Simulation summary

HSE06 on r²SCAN geometries predicts that an H atom (neighbours Ga at 1.63 Å (which has 3 O), Zn at 1.77 Å (3 O); nearest O at 2.70 and 2.71 Å) at an O vacancy holding one H (charge 0; as H on metal; the missing O was bonded to 2 Ga and 1 Zn; nearest metals Zn at 1.8 Å, Ga at 1.9 Å, Ga at 1.9 Å, Zn at 3.2 Å and In at 3.3 Å) in InGaZnO4 with an amorphous structure (remark: a learned potential made the glass; it may ionize in a larger cell; this form is never the stable one in HSE06) has a l = 0 component of the spin population in the atom's PAW augmentation sphere of 0.023 electrons.